Computed values

alpha-V2O5 (Pmmn), +1.5% shear strain between [010] and [100] by DFT (r2SCAN) (remark: doubtful: two programs disagree under PBEsol) → smallest first-neighbour distance of vanadium 1.573 Å
V3Ba2O9 (P2_1) by DFT (r2SCAN) → smallest first-neighbour distance of vanadium 1.648 Å, first-shell V bond distance (max.) 1.832 Å